an isolated TiO₂(100) slab of 8 cation layers cleaved from bulk anatase (I41/amd) (2×1 cell, with 7 H2O taken up on each face per 72 Å² cell) was studied in one-shot HSE06 on r2SCAN+rVV10 orbitals and geometries (remark: not checked against measurements; these methods wrongly put other TiO2 phases below rutile), where its ΔE vs. bulk rutile (P42/mnm) + free H₂O at 0 K equals -214.7 meV per cation and its energy of the bulk counterpart above bulk rutile (P42/mnm) equals -90.5 meV per cation.

Within one-shot HSE06 on r2SCAN+rVV10 orbitals and geometries, a free-standing (110) film of 4 cation layers cut from rutile (P42/mnm) GeO2 (2×1 cell, with 4 H2O taken up on each face per 36 Å² cell) (remark: not checked against measurements) is found to have a ΔE vs. bulk rutile (P42/mnm) + free H₂O at 0 K of -158.4 meV per cation.